Computed values

NaLi2IBr2 (Cmc21) by r²SCAN+rVV10 → E_f -1.6 eV per atom
Sc4Rh3 (R-3m) by DFT-r2SCAN → average volume per atom 19 Å3/atom